Calculated properties

Pt2VAl (P4/mmm, No. 123) | r2SCAN meta-GGA | Al quadrupolar coupling constant CQ (absolute value): 0.846 MHz | Al NQR frequency ν_NQR (highest line): 0.254 MHz
CsRbNa2Cl4 (P2/m, No. 10) | r2SCAN + spin-orbit coupling | spin-orbit-induced spin splitting in the valence band: 0.00 meV | valence-band spin-splitting coefficient α: 0.00 eV Å | SOC-induced conduction-band spin splitting: 0.00 meV | spin-splitting coefficient αCB: 0.00 eV Å
V6MoCr3 (P21/m, No. 11) | r2SCAN meta-GGA | occupation n_3d per V atom: 3.9 | centre of gravity of the occupied V 3d states with respect to the Fermi energy: -1.54 eV | occupation n_4d per Mo atom: 5.5 | centre of gravity of the occupied Mo 4d states with respect to the Fermi energy: -2.23 eV | occupation n_3d per Cr atom: 5.2 | centre of gravity of the occupied Cr 3d states with respect to the Fermi energy: -1.65 eV
Hf6FeZn5 (Immm, No. 71) | r2SCAN meta-GGA | occupation n_5d per Hf atom: 3.5 | centre of gravity of the occupied Hf 5d states with respect to the Fermi energy: -2.08 eV | occupation n_3d per Fe atom: 6.8 | centre of gravity of the occupied Fe 3d states with respect to the Fermi energy: -1.93 eV | occupation n_3d per Zn atom: 9.9 | centre of gravity of the occupied Zn 3d states with respect to the Fermi energy: -7.47 eV